Simulation summary

Q: What does DFT (r2SCAN) give for Ga substituting for In in Hf3InN2 (P63/mmc) (1 in 6)?
A: The cell parameter a is 3.197 angstrom, the c-axis length is 20.12 angstrom, the average of the 12 shortest interatomic distances from the doping site is 3.096 angstrom and the volume change per atom is -0.935 %.

Task: estimate the hybrid DFT (HSE06) result for a neutral Au vacancy (V_Au) (site 3 of 3) in La₂Au₄InGa₃ (P4̄m2) (30-atom simulation cell).
Answer: density of electronic states g(E) within roughly 0.4 eV on either side of the Fermi level 0.456 states/eV per atom

Q: What does WC give for Fe5Si3 (Im-3m)?
A: The density of electronic states g(E) within roughly 0.4 eV on either side of the Fermi level is 0.629 states/eV per atom, the electron spin polarization in an energy window around EF is 26.73 % and the largest single-site spin moment (m_max) is 2.365 μ_B.
In the lab, Fe5Si3 (D8_8 (Mn5Si3 type), P63/mcm) shows an ordered moment of 1.55 μB (for Fe, 0 K, 6g site).

Q: What does DFT-PBEsol give for a thin (110)-oriented layer of LaScAgGa (~13 Å thick)?
A: The work function is 3.2 eV.